Calculated properties

compound  space group  functional  mean density of states in a window of roughly ±0.2 eV centred on E$_F$ [states/eV per atom]  avg. Fermi velocity v$_F$ [10⁵ m/s]  energy difference ΔE with respect to the zincblende phase [meV atom⁻¹]
GaP  P-6m2  rSCAN  0.353  11.29  632.1